Ba2Cr2F11K (I4/mmm); r2SCAN+U; formation enthalpy: -3.54 eV/atom
MnFeBr6 (C2/c); r2SCAN+U+rVV10; formation enthalpy: -0.76 eV/atom